Computed values

formula, system, functional, remark, position of the +5/+4 defect level above the bixbyite In2O3 valence band maximum [eV]
near-interface O vacancy with N incorporated in an amorphous Al2O3/bixbyite In2O3(001) stack, 5.2 Å from interface 1 on the amorphous Al2O3 side, TASK, one site in one model; the passivant doesn't stay bonded at the defect; includes a wider rearrangement of the stack; its depth differs with its charge; the same calculation in HSE06 missed its lab check, 0.45